Simulation summary

Within r2SCAN+rVV10, the band of the Si-H stretch of SiH bonded to Ge and two Si (one mode per cell) at the reacting site before the step H* + Cl* → HCl(g) (at the two atoms of one dimer (Si-H and Ge-Cl)) on slab of Si(001) with an otherwise unterminated 2×1 surface (lateral cell size 2.4 nm²) is found to have a harm. freq. of 2182 cm-1, an anharmonic wavenumber estimated from a Morse potential of 2102 cm-1 and a harmonic frequency of the deuterated isotopologue (D replacing H) of 1570 cm-1. Within PBEsol at r2SCAN's lattice, interstitial H next to interstitial O in monoclinic ZrO2 in P21/c (charge -1, C1 symmetry, local vibrational mode: the 3rd highest of 3, a bend or wag of H across its bond to O) (remark: may lie within the host's longitudinal optical band) is found to have a harm. freq. of 825 cm-1. Within PBEsol, the band of the Si-O stretch of OH bonded to Si (mixed with the motion of the slab's own bonds; the higher in wavenumber of 2 such; 2 modes per cell) at the reacting site after the step O-H* + SiMe3(NMe2) → O-SiMe2(NMe2)* + CH4 on amorphous SiO₂ surface carrying 4.1 × 10¹⁴ OH/cm² (lateral cell size 1.5 nm²) (remark: such values missed their lab check in r2SCAN+rVV10; one small patch, and a learned potential made the glass; the product may have lower forms) is found to have an intensity-weighted centroid of the harmonic frequencies of 979 cm-1. A H–vacancy defect pair (Hᵢ–V_{O}) in hafnium zirconate in #7 (polar orthorhombic phase, Hf and Zr in alternate (001) planes, charge +1, at a 3-fold site of O, C1 symmetry, local vibrational mode: the highest of 3) was studied in HSE06 at r2SCAN's lattice (remark: the H fills the vacancy; the structure may be metastable in r2SCAN), where its harm. freq. equals 1292 cm-1. Within ωB97X-D3(BJ), gaseous MnCl2⁺ (quintet, cation of: manganese dichloride) is found to have a harmonic frequency 1 of 3 (lowest to highest) of 106 cm-1, a harmonic frequency 2 of 3 (lowest to highest) of 408 cm-1 and a harmonic frequency 3 of 3 (lowest to highest) of 494 cm-1. Within RPBE at r2SCAN's lattice, a N–Si defect pair (Nᵢ–Si_{Hf}) in monoclinic hafnium(IV) oxide (charge +3, C1 symmetry, local vibrational mode: the 2nd highest of 4) (remark: its lab check passed, but had no case like this) is found to have a harm. freq. of 855 cm-1. gaseous MoHF (name: fluorohydridomolybdenum) was studied in ωB97X-D3(BJ), where its harmonic frequency 1 of 3 (lowest to highest) equals 478 cm-1, its harmonic frequency 2 of 3 (lowest to highest) equals 649 cm-1 and its harmonic frequency 3 of 3 (lowest to highest) equals 1856 cm-1. Interstitial N in wurtzite ZnO in P63mc (charge 0, Cs symmetry, local vibrational mode: the highest of 3, mainly a stretch of O-N) was studied in RPBE at r2SCAN's lattice (remark: its lab check passed, but had no case like this), where its harm. freq. equals 1095 cm-1. Within r2SCAN, Al on Ga's site next to interstitial H in InGaZnO4 in P2/m (Ga and Zn ordered in rows, charge +1, C1 but nearly Cs symmetry, local vibrational mode: the highest of 4, mainly a stretch of O-H) is found to have a harm. freq. of 3664 cm-1, a harmonic frequency with the defect's H replaced by D of 2660 cm-1 and a harmonic wavenumber after ¹⁶O → ¹⁸O isotopic substitution of one oxygen atom 0.97 Å from the defect's hydrogen of 3654 cm-1. Within r2SCAN, an O–Zr defect pair (Oᵢ–Zr_{La}) in A-type lanthanum sesquioxide (charge -1, C3 but nearly C3v symmetry, local vibrational mode: the 2nd highest of 2, mostly of atoms other than the defect's O) (remark: its lab check passed, but had no case like this) is found to have a harm. freq. of 616 cm-1. Within r2SCAN, a H–C defect pair (Hᵢ–C_{Si}) in beta-trisilicon tetranitride (charge -1, Cs symmetry, local vibrational mode: the 3rd highest of 4 found about its light atoms, a bend or wag of H across its bond to C) (remark: the defect has a further local mode, which wasn't calculated) is found to have a harm. freq. of 1400 cm-1 and an ω_harm (¹²C → ¹³C at the defect's C) of 1399 cm-1. Within PBEsol, the band of the bend of SiH bonded to three C (mixed with the motion of the slab's own bonds; skeletal bend at C bonded to four Si; the 3rd highest in wavenumber of 3 such; one mode per cell) at the reacting site after the step SiH4(g) → SiH3* + H* (at two bonded surface atoms (bare Si and bare C)) on 4H-SiC(112̄0) covered with hydrogen except at the reacting site (lateral cell size 1.1 nm²) (remark: the product may have lower forms; less sure, as it couples to atoms that were held) is found to have a harm. freq. of 706 cm-1. gaseous WO2Br⁻ (singlet, anion of: bromodioxotungsten) was studied in ωB97X-D3(BJ), where its harmonic frequency 1 of 6 (lowest to highest) equals 109 cm-1, its harmonic frequency 2 of 6 (lowest to highest) equals 126 cm-1, its harmonic frequency 3 of 6 (lowest to highest) equals 218 cm-1, its harmonic frequency 4 of 6 (lowest to highest) equals 336 cm-1, its harmonic frequency 5 of 6 (lowest to highest) equals 951 cm-1 and its harmonic frequency 6 of 6 (lowest to highest) equals 1020 cm-1. C on Al's site next to Zn on Al's site in alpha-Al2O3 in R-3c (charge 0, C1 symmetry, local vibrational mode: the 2nd highest of 3) was studied in r2SCAN (remark: its lab check passed, but had no case like this), where its harm. freq. equals 1356 cm-1 and its ω_harm (¹²C → ¹³C at the defect's C) equals 1317 cm-1. The band of the O-H stretch of weakly hydrogen-bonded OH bonded to Al (the lower in wavenumber of 2 such; 5 modes per cell) on AlN(0001), with OH on three in four of the top Al atoms and H2O on the rest (1.0 nm² cell) was studied in PBEsol (remark: the slab has an unscreened polarization field), where its intensity-weighted centroid of the harmonic frequencies equals 3550 cm-1. The band of the antisymmetric C-H stretch of CH3 bonded to N (the higher in wavenumber of 2 such; 3 modes per cell) at the reacting site after the step Si-H* + Hf(NMe2)4 → Si-Hf(NMe2)3* + HNMe2 on H:Si₀.₅Ge₀.₅(100)-2×1 with both atoms of every dimer singly H-terminated (lateral cell size 1.2 nm²) was studied in PBEsol (remark: one random arrangement of the alloy; the product may have lower forms), where its intensity-weighted centroid of the harmonic frequencies equals 3015 cm-1. Within ωB97X-D3(BJ), gaseous SiFClI⁻ (singlet, anion of: chlorofluoroiodosilyl radical) is found to have a harmonic frequency 1 of 6 (lowest to highest) of 108 cm-1, a harmonic frequency 2 of 6 (lowest to highest) of 159 cm-1, a harmonic frequency 3 of 6 (lowest to highest) of 246 cm-1, a harmonic frequency 4 of 6 (lowest to highest) of 306 cm-1, a harmonic frequency 5 of 6 (lowest to highest) of 419 cm-1 and a harmonic frequency 6 of 6 (lowest to highest) of 753 cm-1. A N-on-Ga antisite in wurtzite gallium mononitride in #186 (charge +1, C3v symmetry, local vibrational mode: the 2nd highest of 5, mainly a stretch of N-N, degenerate, in a phonon gap) was studied in RPBE at r2SCAN's lattice (remark: its lab check passed, but had no case like this), where its harm. freq. equals 517 cm-1. Within ωB97X-D3(BJ), gaseous Ta(O)H2⁺ (singlet, cation of: dihydridooxotantalum) is found to have a harmonic frequency 1 of 6 (lowest to highest) of 518 cm-1, a harmonic frequency 2 of 6 (lowest to highest) of 664 cm-1, a harmonic frequency 3 of 6 (lowest to highest) of 687 cm-1, a harmonic frequency 4 of 6 (lowest to highest) of 1133 cm-1, a harmonic frequency 5 of 6 (lowest to highest) of 2027 cm-1 and a harmonic frequency 6 of 6 (lowest to highest) of 2045 cm-1. Within HSE06 at r2SCAN's lattice, Na on Cu's site next to interstitial H in Cu2O in Pn-3m (charge 0, C1 but nearly Cs symmetry, local vibrational mode: the highest of 3) is found to have a harm. freq. of 1098 cm-1. The band of the skeletal bend at N bonded to two C and Hf (mixed with the torsion of CH3 bonded to C; skeletal bend at Hf bonded to Ge and three N; the 3rd highest in wavenumber of 3 such; one mode per cell) at the reacting site after the step Ge-H* + Hf(NEtMe)4 → Ge-Hf(NEtMe)3* + HNEtMe on Ge(100)-(2×1)-H phase with all dimers doubly occupied as H–Ge–Ge–H (lateral cell size 1.3 nm²) was studied in rev-vdW-DF2 (remark: the product may have lower forms), where its harm. freq. equals 305 cm-1. Within PBEsol at r2SCAN's lattice, a H–Al defect pair (Hᵢ–Al_{Y}) in cubic yttrium sesquioxide in #206 (charge +1, C1 symmetry, local vibrational mode: the 3rd highest of 6, a bend or wag of H across its bond to O) (remark: the structure may be metastable in r2SCAN) is found to have a harm. freq. of 837 cm-1. Within RPBE at r2SCAN's lattice, a H–As defect pair (Hᵢ–As_{Te}) in sphalerite-type cadmium(II) telluride (charge 0, C3v symmetry, local vibrational mode: the 2nd highest of 3, a bend or wag of H across its bond to As, 2-fold degenerate) is found to have a vibrational wavenumber in the harmonic approximation using a cell with 64 sites and a single k point of 431 cm-1.